First-principles data

DFT-PBEsol run on IrB (P63/mmc) finished: e-ph resistivity at 300 K (I ∥ ab) = 7.920 μΩ cm, ρph(300 K) along c = 6.544 μΩ cm, λep = 0.159, electronic mean free path at T = 300 K = 33.83 nm